Calculated properties

## reaction Al(iPr-amd)(CH3)* → Al(iPr-amd)* + CH3* on Al/Cu-terminated η2-CuAl(001) (axes b < c < a), iPr-amd: N,N'-diisopropylacetamidinate
rev-vdW-DF2 results
remark: the barrier may be far too high, as the path may not begin at the reactant's lowest pose
Al-C distance in the transition state (breaking bond): 2.93 Å
magnitude of the transition state's imaginary frequency (rigid slab): 46 cm-1
net Bader charge on the adsorbate in the transition state: 0.19 e
zero-point correction to the forward barrier: -0.01 eV

## the reaction Al(CH3CH(CH2)CH3)(Cp)* → Al(Cp)* + CH3CH(CH2)CH3* on Al-terminated Ni2Al3(10-11)
rev-vdW-DF2 results
Al-C distance in the transition state (breaking bond): 3.70 Å
magnitude of the transition state's imaginary frequency (rigid slab): 114 cm-1
zero-point correction to the forward barrier: -0.04 eV

## Al(CH3)3* → Al(CH3)2* + CH3* step on Al-terminated Al3Ti(110) already holding 3.6 CH3CH(CH3)O* per nm², cell cross-section 1.4 nm^2
rev-vdW-DF2 results
remark: the saddle has no imaginary mode on a rigid slab; the layer rearranges into a higher form than its reference, and a lower one may exist
Al-C distance in the transition state (breaking bond): 2.10 Å
net Bader charge on the adsorbate in the transition state: -0.41 e
zero-point correction to the forward barrier: 0.04 eV

## Al(CH3)2F* → Al(CH3)F* + CH3* on Pt(111)
rev-vdW-DF2 results
remark: further bonds break past the saddle
Al-C distance in the transition state (breaking bond): 2.93 Å
magnitude of the transition state's imaginary frequency (rigid slab): 88 cm-1
net Bader charge on the adsorbate in the transition state: 1.24 e
zero-point correction to the forward barrier: -0.01 eV